Calculated properties

tetragonal Bi2SF4 (#136); DFT (r2SCAN); electronic band gap at the r2SCAN level without SOC: 2.01 eV
tetragonal Cd3GeO5 (#129); DFT (r2SCAN); electronic band gap at the r2SCAN level without SOC: 1.02 eV
monoclinic Al7YN8 (#8); DFT (r2SCAN); electronic band gap at the r2SCAN level without SOC: 3.78 eV
monoclinic MgAg2F8 (#14); DFT (r2SCAN); electronic band gap at the r2SCAN level without SOC: 1.59 eV
monoclinic HfTl2I2Cl4 (#12); DFT (r2SCAN); electronic band gap at the r2SCAN level without SOC: 3.15 eV
triclinic C20H17NO2 (#1); DFT (r2SCAN); electronic band gap at the r2SCAN level without SOC: 2.63 eV
RbCa2GaO4 (Cmcm); DFT (r2SCAN); electronic band gap at the r2SCAN level without SOC: 3.52 eV
NH4LiSO4 (Pna21); DFT (r2SCAN); electronic band gap at the r2SCAN level without SOC: 5.97 eV
monoclinic ThK2O3 (#12); DFT (r2SCAN); electronic band gap at the r2SCAN level without SOC: 4.36 eV
trigonal RuTlCsCl6 (#149); DFT (r2SCAN); electronic band gap at the r2SCAN level without SOC: 0.79 eV
tetragonal BiCa2SrN (#123); DFT (r2SCAN); electronic band gap at the r2SCAN level without SOC: 0.51 eV
Rb2MgCl4 (I4/mmm); DFT (r2SCAN); electronic band gap at the r2SCAN level without SOC: 5.76 eV
monoclinic SnMgF4 (#15); DFT (r2SCAN); electronic band gap at the r2SCAN level without SOC: 3.77 eV
triclinic C22H10N8PtS8 (#2); DFT (r2SCAN); electronic band gap at the r2SCAN level without SOC: 0.53 eV
n = 2 Ruddlesden–Popper Hf2Ba3S7; DFT (r2SCAN); electronic band gap at the r2SCAN level without SOC: 1.03 eV
cubic CoBaKH6 (#216); DFT (r2SCAN); electronic band gap at the r2SCAN level without SOC: 2.33 eV